Computed values

compound	space group	system	method	result
quaternary Heusler MnFeCoGa	F-43m	+1.5% biaxial strain in the (001) plane	WC	density of states within about 0.2 eV of the Fermi level 0.894 states/eV per atom; mean Fermi velocity 1.150 10⁵ m/s; spin polarisation near the Fermi level 88.88 %; largest spin moment on one atom 2.536 μB
Co₃MoB₂	No. 191	-	PBEsol	volume 9.4 Å³/atom
tetragonal RuTa	-	at 12 GPa	HSE06	computed band gap 0.00 eV
InCuMg₂S₄	No. 121	-	MACE-MPA-0 (machine-learned potential)	shear modulus (Hill average) 22.11 GPa; Young's modulus (Hill average) 58.95 GPa; elastic constant C11 76.32 GPa; elastic constant C12 51.04 GPa; elastic constant C13 50.05 GPa; elastic constant C33 75.68 GPa
Au₅K₇Sb₄O₁₆	No. 3	-	PBEsol	hole mass (harmonic mean over directions) 2.253 m_e
CeIn2	Cmmm	-	GAM	net moment 0.00 μB/atom
PtAg₂Sr	No. 63	-	PBEsol	elastic Debye temperature 195.2 K
AlScCu₂O₄	No. 166	-	PBEsol	volume 11.3 Å³/atom